First-principles data

- Ca2Hf2ON3 [R-3m]: DFT-r2SCAN width of the transparency window above the lowest plasmon 0.99 eV, photon-energy span of the hyperbolic band 0.00 eV, CIELAB chroma C*ab 26, L* 31, redness (a*) 5, colour coordinate b* -25
- Na2LiP7 [P-1]: DFT-HSE06 theoretical minimum direct energy gap 2.88 eV